Calculated properties

NbAu2Zn3 (P4/mmm) / DFT (r2SCAN) / density 12.01 g cm⁻³ / avg. NN distance rNN 2.771 angstrom / a-axis lattice constant 2.881 angstrom / c 11.38 angstrom / avg. NN distance at the Au site (8 neighbors) 2.760 angstrom